First-principles data

formula	space group	case	method	mean transverse normal strain [%]
Ru$_{3}$Co$_{2}$	I4/mmm	-2.4% [001] uniaxial strain	DFT-PBEsol	0.882
Cr2B	I4/mcm	+1% uniaxial strain along [001]	DFT-r2SCAN	-0.280
Ba$_{3}$Mg$_{2}$Cu$_{2}$As$_{4}$	P$\bar{3}$m1	+2% [11$\bar{2}$0] uniaxial strain	DFT-HSE06	-0.387
CaSb$_{2}$RuO$_{6}$	R3	-3% [0001] uniaxial strain	DFT-PBEsol	0.319
Zr$_{2}$Co$_{2}$Sn	P4/mbm	+1.5% [001] uniaxial strain	DFT-r2SCAN	-0.542
ZrTi2N3	I4/mmm	-1.5% uniaxial strain along [110]	DFT-r2SCAN	0.324
InPd$_{6}$Te	P4/mmm	-1% [110] uniaxial strain	DFT-r2SCAN	0.363
zinc selenide	P6$_{3}$mc	-2.4% [11$\bar{2}$0] uniaxial strain	DFT-PBEsol	0.715
Zn$_{7}$S$_{5}$SeTe	R3m	+1.5% [0001] uniaxial strain	DFT-HSE06	-0.349
Mg$_{2}$HfGeO$_{6}$	R3	+2.4% [0001] uniaxial strain	DFT-HSE06	-0.404
Mo$_{2}$Ga$_{2}$C	P6$_{3}$/mmc	-0.8% [0001] uniaxial strain	DFT-r2SCAN	0.266
V$_{8}$Au	I4/mmm	+1% [001] uniaxial strain	DFT-r2SCAN	-0.331